Simulation summary

[harmonic transition-state theory on rev-vdW-DF2] decomposition of chemisorbed or physisorbed CH3CH to surface-bound CH2CH and H on N/Ti-terminated TiN(100) (remark: this method missed its lab check on barriers): log10 of the forward rate constant in s⁻¹ at 200 °C = 1.2, log10 of the forward rate constant in s⁻¹ at 300 °C = 3.3, log10 of the forward rate constant in s⁻¹ at 400 °C = 4.8, log10 of the reverse rate coefficient in s⁻¹ per surface site at 300 °C, for unit coverages of the reacting species = 5.1
[r2SCAN molecular dynamics] adsorbate-free W(100), one impact of a neutral 8 eV He atom, incident along the normal, on a line that passes 1.36 Å from W at the top and 1.23 Å from W 1.5 Å below the top, slab at 0 K (remark: one trajectory, not a mean): maximum helium penetration past the outermost surface atom (negative if short of it) = 0.34 angstrom, minimum over time of the distance from the projectile to the nearest W atom = 1.42 angstrom, highest single-atom tungsten recoil energy in the target = 0.40 eV
[PBEsol] W atom at the [1-100]-axis symmetric tilt grain boundary on the (11-22) plane of hcp Ru, Γ = 1/0.95 atoms/nm² (remark: only its sign in r2SCAN was checked against measurements): ΔW_sep per solute atom (Rice-Wang), as-cleaved solute site, negative for embrittlement = 0.45 eV
[transition-state theory on rev-vdW-DF2//r2SCAN+rVV10] β-Si3N4(0001) at surface densities of 6.0 Cl nm⁻² and 6.0 NH nm⁻², etch step (*N)2(*NH)SiCl + HCl(g) → (*N)2SiCl2···*NH2 (HCl adding across the Si-N back bond (to *NH)), 1.50 nm² surface cell (remark: r2SCAN+rVV10 missed its lab check on barriers): log10 of the elementary-step rate per free surface site in s⁻¹ from the gas at p = 1 Torr and T = 25 °C = -29.5, log10 of the elementary-step rate per free surface site in s⁻¹ from the gas at p = 1 Torr and T = 250 °C = -16.0, log10 of the elementary-step rate per free surface site in s⁻¹ from the gas at p = 1 Torr and T = 600 °C = -8.8, log base 10 of the per-second reaction rate constant of the adsorbed species at 25 °C = -22.9
[harmonic transition-state theory on RPBE//rev-vdW-DF2] Al(CH3)2ClF(ads) → Al(CH3)ClF(ads) + CH3(ads) on RuAl(100) with Al termination: log10 of the forward rate constant in s⁻¹ at 200 °C = 3.8, log10 of the forward rate constant in s⁻¹ at 300 °C = 5.2, log10 of the forward rate constant in s⁻¹ at 400 °C = 6.1, log10 of the reverse rate coefficient in s⁻¹ per surface site at 300 °C, for unit coverages of the reacting species = 5.9
[TASK on r2SCAN geometries] Y-doped In2O3 (Ia-3, 6.25% of In sites substituted, 1.9×10²¹ cm⁻³), periodic supercell, dopant charge state q = 0, site next to 6 O, undoped r2SCAN cell parameters, site point group 2, SOC not included (remark: not checked against measurements; another form is close in energy, and other methods may prefer it): doping-induced shift of the lowest VBM-derived level = -0.106 eV, share of the valence-band-edge spectral weight in the lowest split level = 18 %, doping-induced shift of the second-lowest VBM-derived level = -0.014 eV, spectral weight of the second-lowest VBM-derived level = 76 %
[TASK on r2SCAN geometries] F-43m SiGe host with antimony incorporated at 3.7% of the silicon lattice positions (8.7×10²⁰ cm⁻³), chemically ordered alloy, periodic neutral impurities, r2SCAN lattice of the undoped host, spin-orbit coupling neglected (remark: not checked against measurements): εF − εc = 0.264 eV
[r2SCAN+rVV10//rev-vdW-DF2] HiPr-amd adsorbed on Co/Si-terminated CoSi(100), HiPr-amd: N,N'-diisopropylacetamidine (remark: the same calculation in rev-vdW-DF2 missed its lab check on binding energies; the slab's lower magnetic state isn't used): harmonic Gibbs free energy of adsorption at 10 Pa and 200 °C = -0.67 eV, harmonic Gibbs free energy of adsorption at 10 Pa and 300 °C = -0.33 eV, harmonic Gibbs free energy of adsorption at 10 Pa and 400 °C = 0.00 eV
[ωB97M-V/C-PCM//B3LYP-D4] the aqueous reaction H3PO4 + Ge(OH)3(OGeH3) → P(O)(OH)2(OGe(OH)3) + GeH3(OH), undissociated molecules at 1 mol/L in pure water, no explicit solvent (remark: checked against only a few measurements): ΔrG(25 °C) = 8.1 kJ/mol
[B2GP-PLYP-D3(BJ)//ωB97X-D3(BJ)] the gas-phase dissociative ionization e⁻ + SH(OiPr) → S(OiPr)⁺ + H + 2 e⁻ (remark: not checked against measurements): 0 K thermochemical threshold energy = 11.43 eV
[r2SCAN] TaN (P-6m2, no. 187), Co_i migration (remark: not checked against measurements): Em (3D) = 4.33 eV, E_sol of Co at the highest saddle point (μ_Co = E_bulk) = 11.12 eV
[r2SCAN ΔSCF] InGaZnO4 (P2/m, no. 10), native gallium interstitial, Ga and Zn ordered in rows, charge +3, atom: Zn with 5 O at 1.89 to 2.28 Å, 2 Ga at 2.61 to 2.62 Å and 3 In at 2.70 to 2.75 Å, part of the defect (remark: such values missed their lab check, which had only other elements; metastable, as the same atoms form a lower defect): Zn 2p XPS chemical shift relative to the defect-free host = 2.04 eV, initial-state Zn 2p binding-energy shift with respect to the pristine crystal = 2.48 eV, final-state term of the Zn 2p CLS (referenced to the defect-free bulk) = -0.44 eV
[CCSD(T)//ωB97X-D3(BJ)] gas-phase EI fragmentation SnH2(NH2) + e⁻ → [SnH(NH2)]⁺ + H + 2e⁻ (remark: not checked against measurements): 0 K thermochemical threshold energy = 10.00 eV
[LC-ωPBE-D3(BJ)/SMD//B3LYP-D4] Si(NH2)2F-NHSiH3 + H3PO4 reaction in water (Si–N bond breaking, silicon nitride cluster model), 1 M etchant, 6 more waters treated explicitly, associative channel (remark: this method missed its lab check): Gibbs free energy of the third intermediate (adduct) relative to the separated reactants at 25 °C = -65.5 kJ/mol, TS4 Gibbs energy ΔG referenced to the separate reactants at 25 °C (transfer of hydrogen) = -69.8 kJ/mol, Gibbs free energy of the fourth intermediate (adduct) relative to the separated reactants at 25 °C = -84.9 kJ/mol, G(fifth intermediate, adduct) − G(separated reactants) at 25 °C = -119.2 kJ/mol, Gibbs energy of the sixth activated complex (Si-N cleavage) minus the summed Gibbs energies of the isolated reactants at 25 °C = -79.8 kJ/mol, Gibbs free energy of the product complex relative to the separated reactants at 25 °C = -104.3 kJ/mol
[PBEsol on r2SCAN geometries] Si (Fd-3m, no. 227), interstitial Fe atom at a coherent twin interface on the (111) plane, charge state 0 (remark: not checked against measurements): segregation energy at the lowest-energy site in the fault (negative = bound) = -0.257 eV
[scalar-relativistic MP2] pair of neutral Fe and Kr atoms in vacuum, lowest-energy electronic solution found, head-on encounter, energy as ECM (remark: not checked against measurements): turning-point distance for a collision energy of 30 eV = 1.298 angstrom, turning-point distance for a collision energy of 100 eV = 1.021 angstrom, turning-point distance for a collision energy of 300 eV = 0.800 angstrom, turning-point distance for a collision energy of 1000 eV = 0.572 angstrom, turning-point distance for a collision energy of 3000 eV = 0.3965 angstrom
[RPBE + defect scattering theory] RuSi (Pm-3m, no. 221), germanium atom occupying a ruthenium lattice site (remark: not checked against measurements): residual resistivity increase per at.% of defects, dilute limit = 4.89 μΩ cm per at.%
[scalar-relativistic r2SCAN] pair of neutral N and Mg atoms in vacuum, lowest state found, E(AB) − E(A) − E(B) (remark: not checked against measurements): interatomic potential at 1.3 Å = 6.613 eV, interatomic potential at 1.4 Å = 3.661 eV, interatomic potential at 1.5 Å = 1.661 eV, interatomic potential at 1.6 Å = 0.461 eV, interatomic potential at 1.8 Å = -0.514 eV, interatomic potential at 2 Å = -0.950 eV
[harmonic transition-state theory on RPBE//rev-vdW-DF2] the reaction Mo((CH3)3CN)2(N(CH3)2)2* → Mo((CH3)3CN)2(CH3NCH2)(N(CH3)2)* + H* on Mo(110) precovered with 9.1 NH per nm², 1.75 nm² cell (remark: the layer rearranges into a higher form than its reference, and a lower one may exist; may be too fast, as any rise to the separated fragments isn't counted): log10 of the reactive uptake coefficient at 300 °C, excluding site blocking by the layer = -56.9
[ωB97M-V//ωB97X-D3(BJ)] dissociation of gas-phase WFCl3⁺ into WCl3⁺ and F (remark: not checked against measurements; a ground state's spin is unsure): dissociation energy D_0 = 5.07 eV
[binary-encounter-Bethe (BEB) theory on Hartree-Fock orbitals with an ωB97M-V threshold] gaseous TeCl(NHMe), name: chloro(methylamido)tellurium (remark: not checked against measurements): total ionisation cross section σ_ion for 10 eV electrons = 0.457 Å², total ionisation cross section σ_ion for 12 eV electrons = 1.13 Å², total ionisation cross section σ_ion for 15 eV electrons = 2.79 Å², total ionisation cross section σ_ion for 20 eV electrons = 5.75 Å², total ionisation cross section σ_ion for 30 eV electrons = 9.70 Å², total ionisation cross section σ_ion for 50 eV electrons = 12.6 Å²
[harmonic transition-state theory on RPBE//rev-vdW-DF2] CH2CH* dissociation to CH2* and CH* on the silicon-terminated hexagonal MoSi2(10-11) surface: log10 of the forward rate constant in s⁻¹ at 200 °C = 3.0, log10 of the forward rate constant in s⁻¹ at 300 °C = 4.7, log10 of the forward rate constant in s⁻¹ at 400 °C = 6.0, log10 of the reverse rate coefficient in s⁻¹ per surface site at 300 °C, for unit coverages of the reacting species = 2.3
[r2SCAN ΔSCF on r2SCAN+rVV10 geometries] HfO2(-111) (monoclinic, clean surface), N atom (in C6H16NSi; bonded to 2 C and Si) of reacted SiH3(NiPr2) (split into C6H16NSi (on O) and H (on Hf)), coverage = 0.76/nm2 (remark: not checked against measurements; other products may be lower): N 1s XPS chemical shift vs. the N atom bonded to 2 C and Si in the free SiH3(NiPr2) molecule = -0.03 eV, initial-state part of the N 1s shift (relative to N bonded to 2 C and Si in gaseous SiH3(NiPr2)) = 1.18 eV, final-state (screening) part of the N 1s shift (relative to N bonded to 2 C and Si in gaseous SiH3(NiPr2)) = -1.21 eV
[DD-PBE0 on HSE06 geometries] GaP, gallium–phosphorus divacancy, charge +1, spin 1/2, about Cs symmetry, nucleus: P with 3 Ga at 2.31 to 2.34 Å, 3.6 Å from the atom with the most spin, mean of 2 alike (remark: the isotropic part lacks core polarization): isotropic hfcc a(³¹P) = 123 MHz, b(³¹P) (A∥ = a + 2b) = 20.5 MHz
[r2SCAN] the (121) twin boundary in MnP-type NiSi: minimum Ni–Ni separation = 2.41 angstrom, nearest-neighbor Ni-Si distance (shortest) = 2.21 angstrom, minimum Si–Si separation = 2.36 angstrom
[PBE0-D3(BJ)//ωB97X-D3(BJ)] gaseous RuCpMe, name: (cyclopentadienyl)(methyl)ruthenium (remark: not checked against measurements): IP_vert = 7.09 eV, adiabatic ionisation energy = 6.83 eV
[harmonic transition-state theory on r2SCAN+rVV10//rev-vdW-DF2] the reaction CH2OH* → CHOH* + H* on Al/Co-terminated CoAl(110) (remark: the same calculation in rev-vdW-DF2 missed its lab check on barriers; the slab's lower magnetic state isn't used): log10 of the forward rate constant in s⁻¹ at 200 °C = 12.0, log10 of the forward rate constant in s⁻¹ at 300 °C = 12.2, log10 of the forward rate constant in s⁻¹ at 400 °C = 12.4, log10 of the reverse rate coefficient in s⁻¹ per surface site at 300 °C, for unit coverages of the reacting species = 8.4
[r2SCAN+rVV10] wurtzite AlN(0001) capacitor with short-circuited Ag(111) electrodes, 8 cation planes thick, fcc Ag strained to fit the film, abrupt single-domain model, at the interface that the polarization points away from (remark: not checked against measurements; the electrode is strained by up to 5.3%; an electrode reconstructed): interface distance d from the film's terminal cations to the electrode's first atomic layer = 2.70 angstrom, buckling of the first electrode layer = 0.16 angstrom, net Bader charge on the half of the electrode adjacent to the interface = 2.84 e/nm², mean Bader charge on the outermost nitrogen atoms of the film = -2.09 e, height of the film's outermost N atom relative to its last cation plane = 0.58 angstrom
[transition-state theory on HSE06-D3(BJ)//r2SCAN+rVV10] amorphous SiO2 with a surface F density of 4.1 nm⁻², reaction aniline → NHPh* + H* (by N-H scission, opening one of the surface's Si-O bonds), 10 Pa gas pressure, 1.45 nm² cell (remark: r2SCAN+rVV10 missed its lab check on sticking probabilities; one patch of a glass that a learned potential made; the slab has a lower form; with estimated vibrations): log10 of the surface reaction rate constant relative to the adsorbed state, k in s⁻¹, T = 250 °C = -1.1
[HSE06] interstitial H near the a-SiO2/a-InGaZnO4 interface (model 2), 4.0 Å from interface 2 in a-SiO2, bonded to 1 O for q = +1 and to 1 Si for q = -1 (remark: one site in one model; one charge is only metastable; its depth differs with its charge; this method missed its lab check; includes rebonding): configuration-coordinate difference ΔQ between the +1 and 0 charge states = 4.4 amu^½ Å
[optB86b-vdW on r2SCAN geometries] IrO2 (P4_2/mnm, no. 136), neutral iridium vacancy (remark: not checked against measurements): formation energy referenced to bulk Ir = 3.08 eV
[r2SCAN on r2SCAN+rVV10 geometries] SrTiO3 glass, reaction Sr-O + H2O → Sr-OH + H-O of one molecule with one Sr-O bond, one representative site: d(Sr–O) = 2.59 Å, attacked Sr neighbors 7 O, leaving O neighbors 1 Ti + 3 Sr, ∠Sr–O–X = 89°, 97°, 110° from this bond (remark: barely checked against measurements; a learned potential made the glass; other bonds change too; probably about 0.2 eV too low, to judge by coupled cluster on molecules; the search is unsure in glasses with a metal; the attacked bond doesn't fully break): relative TS energy ΔETS (w.r.t. the gas-phase reactant and guest-free glass) = 0.36 eV, activation energy relative to the molecule's lowest-energy state next to the bond = 0.27 eV